Simulation summary

Formula; Symmetry; System; Theory; Remark; Result
CH3NH(a) → CH3N(a) + H(a) on TiN(100)-N/Ti; -; -; r2SCAN+rVV10//rev-vdW-DF2; not checked against measurements; ΔE of reaction with adsorbates at infinite separation 0.90 eV
monoclinic ZnGaInO4; P2/m; Ga_Zn–Vac_Zn, Ga and Zn ordered in rows, charge 0, spin 1/2, about Cs symmetry, nucleus: O with 3 In at 2.22 Å, with the most spin; HSE; this charge is never the stable one; "principal component of A(¹⁷O) with the smallest absolute value 75.8 MHz; ¹⁷O A-tensor eigenvalue of intermediate magnitude 76.1 MHz; ¹⁷O HFC principal value Aii (greatest in magnitude) -298 MHz; core-polarization contribution to the ¹⁷O isotropic hyperfine coupling constant 108 MHz"
a-InGaZnO (In:Ga:Zn = 1:1:4); -; "O atom (bonded to 4 Zn; 3.66 Å from the defect) at an O vacancy (charge 0; the missing O was bonded to 1 In, 1 Ga and 1 Zn; nearest metals In at 1.9 Å, Zn at 2.0 Å, Ga at 2.0 Å, Zn at 3.2 Å and Zn at 3.3 Å)"; r²SCAN; "not checked against measurements; a learned potential made the glass; it may ionize in a larger cell; with the core hole its sign may differ"; "O 1s binding energy shift in the initial-state approximation, relative to the O mean in the pristine film -0.02 eV; defect-induced initial-state shift in the O 1s binding energy of the same atom -0.09 eV"
cubic Pt4LaGe12; Im-3; r2SCAN-relaxed structure; r²SCAN; -; "ballistic-limit conductance per cross-sectional area, current crossing the (001) plane 0.425 ×10¹⁵ S/m²; ballistic-limit conductance per cross-sectional area, current crossing the (110) plane 0.444 ×10¹⁵ S/m²; ballistic-limit conductance per cross-sectional area, current crossing the (111) plane 0.447 ×10¹⁵ S/m²"